crystal  symmetry  case  method  remark  γ_surf [J m-2]
Li2O  Fm-3m, #225  (111) slab, 21.4 Å thick layer  revPBE  doubtful: it includes the strain energy of another functional's geometry  0.41
In2NAs  P3m1  (11-20) surface, 7.7 Å film  r²SCAN  -  0.28
ordered Ta0.5Nb0.5C  P-6m2, #187  (11-20) slab, 9.2 Å thick layer  r²SCAN  -  2.41
B4N2PAs  P3m1, #156  (11-20) slab, 5.9 Å thick layer  PBE  doubtful: the cells may differ in a second way, such as a distortion that only some of them made, so their differences needn't come from the stated change  -1.58